Task: estimate the MACE-MPA-0 (machine-learned potential) result for tetragonal MoTi$_3$ (P4/nmm, #129).
Answer: lowest optical phonon at the zone centre (negative if imaginary) 52.54 cm⁻¹

Task: estimate the DFT-PBEsol result for BaRhIrAl2 (I-4m2).
Answer: lowest optical phonon at the zone centre (negative if imaginary) 97.08 cm⁻¹, resistivity from phonons at 300 K (in the basal plane) 22.63 μΩ cm, resistivity from phonons at 300 K (along c) 24.03 μΩ cm, electron-phonon coupling constant λ 0.143 and electrons' mean free path at 300 K 19.23 nm

Task: estimate the rVV10 result for trigonal Pt$_4$SSe$_7$ (P3m1, #156).
Answer: lowest optical phonon at the zone centre (negative if imaginary) 24.35 cm⁻¹

Q: What does DFT-PBEsol give for hexagonal SnCuLu (P6$_3$/mmc, #194)?
A: The lowest optical phonon at the zone centre (negative if imaginary) is -117.7 cm⁻¹.